DFT results

According to a mean-field microkinetic model on rev-vdW-DF2 (worse than guessing on published processes), thermal ALD, film: Al₃Ti, starting surface: Al₃Ti(110), Al-terminated, pulse sequence: TiI₄, Al(CH₃)₃ (doses: 10 Pa for 2 s then 100 Pa for 10 s, with 5 s purges) (remark: this model missed its lab check; saturation is unsure, as dense layers rebuild the surface; no growth of Al3Ti, with solid C favoured; that may be false, as this functional puts deposition too far uphill; not yet steady) has a net Al growth per cycle at 300 °C of 0.00 atoms/nm² and a net Ti growth per cycle at 300 °C of 0.00 atoms/nm². At the harmonic transition-state theory on optB88-vdW//rev-vdW-DF2 level, the surface reaction CH₃CNCH₃(ads) + O(ads) → CH₃NCCH₂(ads) + OH(ads) on Cu(111) (remark: the same calculation in rev-vdW-DF2 missed its lab check on barriers) shows a log10 of the site-normalized forward rate constant in s⁻¹ at unit coverages, 200 °C of 5.3, a log10 of the site-normalized forward rate constant in s⁻¹ at unit coverages, 300 °C of 6.4, a log10 of the site-normalized forward rate constant in s⁻¹ at unit coverages, 400 °C of 7.2 and a base-10 logarithm of the per-site reverse rate constant in s⁻¹ at 300 °C and unit coverages of 9.4. According to BEEF-vdW on rescaled rev-vdW-DF2 geometries, the TiSi(210) slab with one O atom substituted at the Ti site 0.8 Å below its Si/Ti-terminated surface (axes b < c < a, O relaxes off the site) (remark: the same calculation in rev-vdW-DF2 missed its lab check on pure metals; metastable, as the impurity lies over 1 eV lower away from the site) has a substitutional formation energy E_f (μ_O from gaseous H₂O minus H₂, μ_Ti from bulk solid Ti) of 2.32 eV and a solute segregation energy (zero at the corresponding site 5.1 Å deep, negative where this site is more stable) of -1.18 eV. According to B2GP-PLYP-D3(BJ)//ωB97X-D3(BJ), the gas-phase ion-pair formation e⁻ + HfCpF3 → HfF3⁺ + Cp⁻ + e⁻ (remark: not checked against measurements) has a reaction threshold energy from thermochemistry at 0 K of 10.70 eV. At the r²SCAN ΔSCF on r²SCAN+rVV10 geometries level, a surface O atom (bonded to H and 2 Al, and to Hf of the adsorbate; donating 2 H bonds to O; level with the adsorbate-free surface's top heavy atom; O-Al 1.85 to 2.06 Å, O-adsorbate Hf 2.30 Å) beside the adsorbed product of the step O-HfCl3* + H2O → O-HfCl2(OH)* + HCl (earlier: HfCl4 binds at O-H and loses Cl as HCl) on hydroxylated α-Al₂O₃ (0001) facet with bridge-bonded OH at a surface concentration of 15.3/nm² (adsorbed at an areal density of 0.73/nm²) (remark: its lab check passed, but had no case like this; the product may have lower forms) shows an O 1s core-electron binding energy (CEBE) from the adsorbate-free substrate's vacuum level on a scale anchored to one measured line of 535.93 eV, an O 1s BE shift from the substrate signal of 1.69 eV, an O 1s XPS shift due to initial-state effects, measured from the substrate's own peak of 1.20 eV and a final-state relaxation term in BE(O 1s) − BE(substrate O 1s) of 0.49 eV. At the ωB97M-V//r²SCAN+rVV10 with a CCSD(T) cluster correction level, the reaction SiCl2(g) + Cl* → SiCl3* (insertion in a surface bond) at a surface Ge atom next to Ge on Cl-terminated Si(001)-(2×1) (2.36 nm² supercell) (remark: not checked against measurements) shows a forward reaction barrier from the adsorbed state of 0.39 eV, a transition-state energy relative to the separated reactants of 0.08 eV, a ΔE‡_rev of 2.12 eV and an overall reaction barrier, maximum energy rise from any state to a subsequent state of 0.39 eV. According to LDA, Mg-doped anatase TiO₂ (1 Mg substituting for Ti and 1 interstitial Mg per 16 formula units) (lowest arrangement found, stress-free, space group Pmm2, the ideal anatase cell's axes a ≤ b, single domain at 0 K and fixed strain) (remark: the same calculation in r2SCAN+rVV10 missed its lab check; the cell is polar, so this may be a frozen ferroelectric's response) has an average total (electronic + ionic) dielectric constant of 52.7, a static εr (E ∥ a) of 71.4, a static relative permittivity along the b axis of 62.3 and a c-axis static κ of 24.2. At the HSE06 (relaxed in HSE06) level, two H at a single O vacancy site in amorphous In Ga Zn oxide with In, Ga and Zn in the atomic ratio 5:1:6 (remark: a learned potential made the glass; not checked against measurements; the RPA puts such levels lower in energy; some of its traps are shallow in r2SCAN, and may ionise in a larger cell) shows a spread (1σ) of the +2/0 defect transition level over sites of 0.23 eV and a σ[ε(+2/0)] over sites, any downhill hops included for each charge state of 0.29 eV. At the RPBE + defect scattering theory level, antisite Zr on the Al sublattice (Zr_Al) in ZrAl₃ (#139) (4d Wyckoff site of Al, ZrAl3 structure type, Pearson symbol tI16) (remark: not checked against measurements) shows a direction-averaged residual resistivity per atomic percent in the dilute limit of 43.5 μΩ cm per at.%. At the r2SCAN level, a Ga atom (with a share of the trapped electrons; neighbours O at 1.81, 1.88 and 1.89 Å; nearest metal In at 2.58 Å; 2.74 Å from the defect) at interstitial H (charge -1; as a hydroxyl; nearest metals Ga at 2.6 Å, Ga at 2.6 Å, Ga at 2.7 Å, Ga at 2.8 Å and Ga at 2.8 Å) in amorphous In-Ga oxide (In:Ga = 1:5) (remark: such values missed their lab check; a learned potential made the glass; metals trap two of the electrons, and in HSE06 such forms are almost never as stable as charge +1; includes a lasting rearrangement of the glass) shows a ⁷¹Ga quadrupolar coupling constant C_Q of -22.3 MHz and a quadrupolar asymmetry of 0.61. At the r²SCAN on r²SCAN+rVV10 geometries level, the reaction Si-O + HF → Si-F + H-O of one molecule with one Si-O bond in amorphous Si₄₀O₇₀ (SiOₓ, x = 1.75) (at the bond site of the lowest-energy saddle point identified) (remark: barely checked against measurements; the glass is a bond-switching model; probably about 0.2 eV too low, to judge by coupled cluster on molecules) shows a barrier height from the molecule's lowest-energy configuration adjacent to the bond of 0.68 eV. According to transition-state theory on r²SCAN+rVV10, the reaction Hf-O + H2O → Hf-OH + H-O of one molecule with one Hf-O bond in non-crystalline Hf₂Si₂O₅N₂ (one typical scissile bond (2.11 Å), attack at Hf bearing 4 O and 2 N, leaving-group O attached to 1 Si and 2 Hf at 97° and 100° to the scissile bond) (remark: not checked against measurements; a learned potential made the glass; other bonds change too; may be several orders of magnitude too high; the search is unsure in glasses with a metal; rough, as the saddle's unstable mode wasn't resolved; the attacked bond doesn't fully break; a higher saddle may lie on the way; no tunnelling or back reaction) has a reaction rate per bond at 25 °C in equilibrium with a gas reservoir at 1 bar (log10 of the value in s⁻¹) of -16.9. At the ωB97M(2) with measured sublimation enthalpies level, the reaction RuCp2(g) + 10 (CH3)2NNH2(g) → Ru(s) + 10 CH3NCH2(g) + 10 HCN(g) + 15 H2(g) (remark: the same calculation in ωB97M-V missed its lab check) shows a 298 K reaction enthalpy of 12.52 eV. According to r2SCAN, a Zn atom (with a share of the trapped electrons; neighbours O at 2.02, 2.04 and 2.08 Å; nearest metal In at 2.63 Å; 2.39 Å from the defect) at interstitial H (charge -1; as a hydroxyl; nearest metals Ga at 2.2 Å, Zn at 2.4 Å, Ga at 2.4 Å, In at 2.9 Å and Ga at 3.0 Å) in amorphous InGaZnO₄ (a-InGaZnO₄) (remark: a learned potential made the glass; metals trap two of the electrons, and in HSE06 such forms are almost never as stable as charge +1; includes a lasting rearrangement of the glass) has a defect-induced increase in the s-electron population of the atom's sphere of 0.08. According to r²SCAN ΔSCF on r²SCAN+rVV10 geometries, an F atom (in C5H2F5O2; bonded to C; one of 4 alike) of reacted hexafluoroacetylacetone (enol) (split into C5H2F5O2 (on Ti) and F (on Ti)) on bare TiN(100) (coverage 0.86 per nm²) (remark: not checked against measurements; other products may be lower) has a core-level F 1s binding-energy shift (relative to F bonded to C in gaseous Hhfac, 1.32 Å from its heavy neighbour, after adding the adsorbate-free surface's work function) of -2.68 eV, an initial-state part of the F 1s shift (relative to F bonded to C in gaseous Hhfac, 1.32 Å from its heavy neighbour, after adding the adsorbate-free surface's work function) of -0.98 eV and a final-state (screening) part of the F 1s shift (relative to F bonded to C in gaseous Hhfac, 1.32 Å from its heavy neighbour, after adding the adsorbate-free surface's work function) of -1.70 eV. According to optB88-vdW//rev-vdW-DF2, the dissociation of SiFN(CH₃)₂* into SiN(CH₃)₂* and F* on Si-terminated hexagonal MoSi₂(101̄1) (remark: not checked against measurements) has a ΔrE for separately adsorbed species of 0.13 eV. At the r²SCAN+rVV10 level, a stack of MoSe2, MoSe2 and WSe2 (bottom to top) in AbA BcB CaC stacking (stacking listed bottom to top, anions in uppercase, layers strained to a common in-plane lattice constant) (remark: not checked against measurements) shows a vertical distance between the adjacent surface atomic planes of layers 1 and 2, counted from the bottom of 3.248 Å and a vertical distance between the adjacent surface atomic planes of layers 2 and 3, counted from the bottom of 3.264 Å. According to RPBE//rev-vdW-DF2, SiH₃I adsorbed on C54-TiSi₂(111) with Si termination (remark: the same calculation in rev-vdW-DF2 missed its lab check; a pose with a barely broken bond is lower; some starts fell apart, so it may be short-lived) has an adsorption energy ΔE_ads (exothermic negative) of 0.16 eV and a formation energy taking SiH₄(g), HI(g) and H₂(g) as reference states of -0.46 eV. According to HSE06-D3(BJ)//r²SCAN+rVV10, an inhibitor layer of 1,3-diisopropylimidazol-2-ylidene (bound by IiPr + H* → C9H17N2*) on methyl-terminated amorphous SiO₂ with residual OH (2.8 Si-CH₃ and 1.4 OH per nm²), a model of SiOCH (surface cell area 1.45 nm²) (remark: r2SCAN+rVV10 missed its lab check on layers' densities and losses; one more molecule would fit; one patch of a glass that a learned potential made; the slab may have a lower form) has a coverage at saturation, defined by site exhaustion or by further molecules gaining over 0.5 eV less than the first of 0.7 molecules per nm². At the HSE06 on r²SCAN geometries level, an In atom (bonded to 6 O; 2.99 Å from the defect) at interstitial H (charge -1; as a hydroxyl; nearest metals Zn at 2.3 Å, Zn at 2.3 Å, Ga at 2.5 Å, Ga at 2.8 Å and In at 3.0 Å) in amorphous In-Ga-Zn-O (In:Ga:Zn = 1:1:2) (remark: such values missed their lab check, which had only other elements; a learned potential made the glass; metals trap two of the electrons, and in HSE06 such forms are almost never as stable as charge +1) shows a C_Q(¹¹⁵In) of -206 MHz. According to one-shot HSE06 on r²SCAN+rVV10 orbitals and geometries, a free-standing (110) slab of tetragonal (P42/nmc) Hf₀.₅Zr₀.₅O₂ with 6 cation layers (2 peroxo-type O adatom(s) per 26 Å² surface cell on each side, layer-by-layer Hf/Zr ordering, indices of the 3.6 × 3.6 × 5.2 Å bulk cell) (remark: this method missed its lab check; it may have no barrier to the lower form; only metastable; the k-mesh can miss a band edge) has an ionization energy (IE) from the bulk VBM to the mean vacuum level of the two faces of 10.29 eV. At the r²SCAN+rVV10 level, tetragonal (P42/nmc) HfO2 with Si on 6.25% of the cation sites (clamped to the polar phase's (111) plane at +1% biaxial strain, in its own lowest orientation, one quasi-random Hf30Si2O64 cell) (remark: the tetragonal cell is distorted, and is tetragonal only on average) shows an effective coordination number of Si of 4.0, a mean bond length of silicon atoms of 1.668 Å, an effective coordination number of Hf of 6.4, a mean bond length of hafnium atoms of 2.118 Å, an effective coordination number of O of 3.0 and a mean bond length of oxygen atoms of 2.059 Å. According to B3LYP-D4/C-PCM, the aqueous cleavage of the Si-O bond of Si((CH2)3NH2)(OH)2-OSiH3 (a cluster model of a low-k film or a silane's monolayer) by HF with H3O⁺ (1 M pre-complexed etchant, +3 explicit H2O, associative route) (remark: this method missed its lab check) has a free-energy increase ΔG at 25 °C between the two states identified by ωB97M-V as setting the barrier of 52.2 kJ mol⁻¹. At the LC-ωPBE-D3(BJ)/SMD//B3LYP-D4 level, Si-Si scission by F⁻(aq) (Si model cluster: Si(SiH₃)₂(OH)-SiH₃) (extra explicit waters: 3, etchant: 1 M, mechanism: associative, path: alternative to the lowest found) (remark: this method missed its lab check; rough, as a constrained structure stands in for a saddle) shows an overall free-energy barrier ΔG‡ (25 °C, largest climb from the reactants or any earlier minimum) of 94.2 kJ mol⁻¹. According to HSE06 on r²SCAN+rVV10 geometries, an isolated ZnO(112̄0) slab of 5 cation planes built from the P6_3mc wurtzite phase (no adsorbates) (remark: not checked against measurements; the k-mesh can miss a band edge) has a χ (bulk CBM, two-surface average) of 4.58 eV. According to ωB97M-V/SMD//B3LYP-D4, the combined attack of HF(aq) and H₃O⁺(aq) that cleaves the Si–N bond in silicon nitride modeled as the cluster Si(NH₂)₂(OH)-N(SiH₃)₂ (1 M pre-complexed etchant, +3 explicit H2O, associative route) (remark: this method missed its lab check; probably overstates the barrier, as another protonated group would leave first; ωB97M-V's Si-N barriers are far below those from measured etch rates) has an overall free-energy barrier ΔG‡ (25 °C, largest climb from the reactants or any earlier minimum) of 43.6 kJ mol⁻¹ and a log10 of the per-bond transition state theory rate in s⁻¹ at 25 °C with 1 M preformed etchant complex of 5.1. At the r2SCAN level, an O atom (neighbours In at 2.08 Å (which has 6 O), In at 2.17 Å (6 O), In at 2.17 Å (5 O), In at 2.63 Å (5 O); 2.7 Å from the defect) at interstitial H (charge -1; as H on metal; nearest metals In at 1.8 Å, In at 2.0 Å, Ga at 2.8 Å, In at 3.0 Å and In at 3.6 Å) in amorphous ternary oxide containing indium and gallium in a mole ratio of 1 to 2 (remark: such values missed their lab check; a learned potential made the glass; usually not the lowest form at this charge; includes a lasting rearrangement of the glass) shows a ¹⁷O QCC (C_Q) of -2.61 MHz and a quadrupolar asymmetry of 0.65. According to r²SCAN+rVV10, an individual Al atom on the (111) surface of Rh (unreacted with the surface) (remark: this method missed its lab check; the slab's magnetism may be an artefact) has an E_bind vs. free atom (> 0 if bound) of 4.75 eV. At the r²SCAN molecular dynamics level, one impact of a neutral 6.8 eV Xe atom on bare Pt(111) surface (impact at 30° to the surface normal on a slab at 0 K, incoming line at perpendicular distances of 1.27 and 1.59 Å from two uppermost Pt atoms, depth positive below the highest host atom and negative above) (remark: one trajectory, not a mean) shows a ΔPE at 1.3 fs of -0.06 eV, a ΔPE at 24 fs of -0.11 eV, a ΔPE at 44.4 fs of -0.08 eV, a ΔPE at 65 fs of 0.28 eV, a ΔPE at 86.9 fs of 1.90 eV and a ΔPE at 103.1 fs of 3.49 eV. According to HSE06, substitutional B on the O site (B_O) in c-In₂O₃ (remark: may be too deep; an unsure finite-size correction; a charge may not be stable; the host's gap may be too narrow; a less sure level) has an E(5+/4+) - E_VBM of 1.74 eV and an E_CBM - E(5+/4+) of 0.86 eV. According to RPBE//rev-vdW-DF2, CH3Cl adsorbed on Ni/Si-terminated NiSi(010) (axes b < a < c) (remark: the same calculation in rev-vdW-DF2 missed its lab check) has an adsorption energy ΔE_ads (exothermic negative) of 0.15 eV and a formation energy taking CH₄(g), HCl(g) and H₂(g) as reference states of 1.08 eV. At the LDA level, an antiparallel bilayer of GaS sliding from AbbA BaaB to AbbA CbbC stacking (sites lettered from the bottom, anions in capitals) (remark: not checked against measurements) shows a fixed lattice constant (a = a_monolayer) of 3.532 Å, a sliding barrier (out of AbbA BaaB stacking) of 14.24 meV per unit cell, a sliding barrier per area (out of AbbA BaaB stacking) of 1.318 meV/Å², a sliding barrier (out of AbbA CbbC stacking) of 11.04 meV per unit cell and a peak interlayer shear stress (out of AbbA BaaB stacking) of 300 MPa.